compound; space group; case; functional; result
CdZnSSe; Pmm2; +1.5% biaxial strain in the (100) plane; r2SCAN meta-GGA; lowest optical phonon at the zone centre (negative if imaginary) 62.69 cm⁻¹
Al2GaAs3; #156; (11-20) plane strained biaxially by -2%; HSE06@PBE; calculated smallest direct gap 1.822 eV